We ran DFT-r2SCAN on monoclinic Fe₆Ge₅ in C2/m and found that its Fe root mean square displacement (1D RMSD) at 0 K is 0.043 Å and its Ge root mean square displacement (1D RMSD) at 0 K is 0.041 Å.